DFT results

one-shot HSE06 on r²SCAN+rVV10 orbitals and geometries run on T-phase (P42/nmc) ZrO2 (100) film with 8 layers of metal ions and vacuum on both sides, indexed on a 3.6 × 3.6 × 5.2 Å cell, with 1 × (O replaced by 2 Cl) on each face per 37 Å² cell (remark: not checked against measurements; the k-mesh can miss a band edge) finished: electron affinity from the bulk CBM, averaged over both surfaces = 3.93 eV